AuCuSn2 in P3m1, -1.2% biaxial strain in the (0001) plane
functional: r2SCAN
perpendicular strain ε_⊥ along the (0001) normal: 0.802 %

W2SeTe3 in P3m1, -1.6% biaxial strain in the (0001) plane
functional: PBE+D3(BJ)
perpendicular strain ε_⊥ along the (0001) normal: 0.690 %

Al2Ga5InSe8 in P3m1, -3% biaxial strain in the (0001) plane
functional: PBE+D3(BJ)
perpendicular strain ε_⊥ along the (0001) normal: 1.717 %

MgS5Zn4 in R3m, +1% biaxial strain in the (0001) plane
functional: LDA
perpendicular strain ε_⊥ along the (0001) normal: -0.693 %

PbGe2SnTe5 in P3m1, +2% biaxial strain in the (0001) plane
functional: rev-vdW-DF2
perpendicular strain ε_⊥ along the (0001) normal: -2.830 %

Hf3MoN6WZr in R3, +1.2% biaxial strain in the (0001) plane
functional: r2SCAN
perpendicular strain ε_⊥ along the (0001) normal: -0.738 %

Hf6NiSb2 in P-62m, -0.5% biaxial strain in the (0001) plane
functional: PBEsol
perpendicular strain ε_⊥ along the (0001) normal: 0.483 %

ScGe2InTe5 in P3m1, -0.5% biaxial strain in the (0001) plane
functional: rVV10
perpendicular strain ε_⊥ along the (0001) normal: 0.439 %

AlIn2N4Y in P3m1, +2.25% biaxial strain in the (0001) plane
functional: PBE
perpendicular strain ε_⊥ along the (0001) normal: -1.979 %

Al2Ge2KO8Rb in P3, +2% biaxial strain in the (0001) plane
functional: PBE
perpendicular strain ε_⊥ along the (0001) normal: -0.700 %

NbS2TaTe2 in P-6m2, +1.5% biaxial strain in the (0001) plane
functional: PBE+D3(BJ)
perpendicular strain ε_⊥ along the (0001) normal: -0.927 %

AlC3V4 MAX phase in P6_3/mmc, +4.5% biaxial strain in the (0001) plane
functional: PBE
perpendicular strain ε_⊥ along the (0001) normal: -2.742 %